Q: What does r²SCAN ΔSCF give for an In atom (with a share of the trapped electrons; neighbours O at 2.11 and 2.26 Å; nearest metal Ga at 2.91 Å; 2.31 Å from the defect) at an O vacancy holding one H (charge -1; as H on metal; the missing O was bonded to 1 In, 1 Ga and 2 Zn; nearest metals Zn at 1.9 Å, Ga at 1.9 Å, In at 2.3 Å, Zn at 2.4 Å and Ga at 3.5 Å) in low-density non-crystalline InGaZnO$_{4}$ (mass density 5.53 g/cm³) (remark: not checked against measurements; a learned potential made the glass; it may ionize in a larger cell; metals trap two of the electrons, and in HSE06 such forms are almost never as stable as charge +1; without the cell's charged background, about 0.2 eV higher per unit of positive charge)?
A: The In 3d core-level binding energy shift relative to the In average in the defect-free film is -0.49 eV.